DFT results

InGaZnO₄ (amorphous, low density, 4.75 g/cm³), O atom (neighbours Ga at 2.00 Å (which has 4 O), In at 2.05 Å (4 O), In at 2.09 Å (6 O); 2.55 Å from the defect) at interstitial H (charge -1; as H on metal; nearest metals Ga at 1.7 Å, Zn at 1.8 Å, Ga at 3.1 Å, In at 3.4 Å and In at 3.5 Å)
functional: LAK on r2SCAN geometries
remark: such values missed their lab check; a learned potential made the glass; usually not the lowest form at this charge
oxygen-17 quadrupolar coupling C_Q: 5.14 MHz
asymmetry ηQ of the quadrupole coupling tensor: 0.49